Task: estimate the HSE12s result for the Zr$_8$N$_2$O (010) surface (C2/m) (film thickness 3.8 Å).
Answer: vacuum work function 3.1 eV

Task: estimate the PBEsol result for the Sc$_2$FeIn (110) surface (P4/mmm) (film thickness 9.0 Å) (remark: doubtful).
Answer: vacuum work function 4.0 eV

Task: estimate the r²SCAN result for the Zr$_3$Fe$_2$Rh (101) surface (P4/mmm) (film thickness 12.0 Å).
Answer: vacuum work function 3.6 eV

Task: estimate the r²SCAN+D3(BJ)-ATM result for the Hf$_2$CuGe (010) surface (P2$_1$/m) (film thickness 7.5 Å).
Answer: vacuum work function 3.7 eV

Task: estimate the PBEsol result for the (101) surface of PdZnIn4 (P4/mmm) (7.4 Å film).
Answer: vacuum work function 4.1 eV

Q: What does r²SCAN give for the CoAuIn$_3$ (11-20) surface (P3m1) (film thickness 6.7 Å)?
A: The vacuum work function is 4.4 eV.

Q: What does HISS give for the Sc$_3$Ir$_2$Co (10-10) surface (P-3m1) (film thickness 7.7 Å) (remark: doubtful)?
A: The vacuum work function is 3.3 eV.

Task: estimate the r²SCAN result for the YCo$_2$Ge$_2$ (100) surface (P4/nmm) (film thickness 6.0 Å).
Answer: vacuum work function 4.1 eV

Task: estimate the r²SCAN result for the Y$_3$RuAl$_3$Sn$_2$ (10-10) surface (P-62m) (film thickness 6.2 Å).
Answer: vacuum work function 3.7 eV

Q: What does r²SCAN+rVV10 give for the MnFeB$_2$ (010) surface (Amm2) (film thickness 8.7 Å)?
A: The vacuum work function is 4.4 eV.

Q: What does r²SCAN+rVV10 give for the Zr$_2$CoSi (010) surface (Pmc2$_1$) (film thickness 15.9 Å)?
A: The vacuum work function is 3.8 eV.

Q: What does LDA give for the LiTl$_2$TiCl$_6$ (10-10) surface (R-3) (film thickness 6.0 Å)?
A: The vacuum work function is 4.2 eV.

Task: estimate the HSEsol result for a film, in (110) orientation, of PtNiAl$_2$ (thickness ~8 Å, Ga replacing the outermost Al atoms).
Answer: vacuum work function 4.9 eV

Task: estimate the r²SCAN+D3(BJ) result for the Ti$_5$VRh$_6$ (001) surface (Immm) (film thickness 18.1 Å).
Answer: vacuum work function 4.4 eV

In experiments on ZrN (Fm-3m), the work function is 3.9 eV.
Q: What does LDA give for the (001) surface of rock-salt ZrN (Fm-3m) (15.9 Å film)?
A: The vacuum work function is 2.5 eV.

Q: What does PBEsol give for a film, in (10-10) orientation, of Zr$_6$VGa$_2$ (thickness: approx. 13 Å, indexing: ordered cell, substitution: In for outermost Ga)?
A: The vacuum work function is 3.9 eV.

Task: estimate the LDA result for a two-dimensional structure of Nb$_2$Sn$_3$S$_6$Se$_4$ (Cm) (N = 2 layers) (remark: doubtful).
Answer: vacuum work function 5.7 eV

Task: estimate the PBEsol result for the (010) surface of SrPtZn (Pnma) (4.4 Å film).
Answer: vacuum work function 2.7 eV

Task: estimate the PBEsol result for the Li$_2$NiO$_3$ (010) surface (C2/m) (film thickness 12.6 Å).
Answer: vacuum work function 5.5 eV

Task: estimate the PBEsol result for the Ti$_2$NbVO$_8$ (010) surface (Imm2) (film thickness 9.8 Å).
Answer: vacuum work function 5.3 eV

Q: What does WC give for the MoAl (100) surface (P4/nmm) (film thickness 9.6 Å)?
A: The vacuum work function is 4.1 eV.

Task: estimate the PBEsol result for a film, in (110) orientation, of Y$_3$Au$_2$Zn (slab thickness of about 13 Å).
Answer: vacuum work function 3.4 eV

Q: What does HSE06 give for the Pt$_5$Cu (110) surface (C2/m) (film thickness 5.3 Å)?
A: The vacuum work function is 5.6 eV.

Task: estimate the optB88-vdW result for the Mg$_3$Ir$_2$Ag (110) surface (P4/mmm) (film thickness 11.2 Å).
Answer: vacuum work function 4.7 eV